1. hydroxylated (001) face of monoclinic-phase HfO2 bearing 7.6 bridging OH groups per square nanometer, surface Hf atom (bonded to 6 O, and to S of the adsorbate; 1.1 Å below the adsorbate-free surface's top heavy atom) beside intact adsorbed EtSH, surface concentration Γ = 0.95 nm⁻²: HSE06 ΔSCF on r²SCAN+rVV10 geometries (remark: its lab check passed, but had no case like this; less sure for a transition metal in a compound) Hf 4f7/2 relative binding energy (substrate line set to zero) -0.05 eV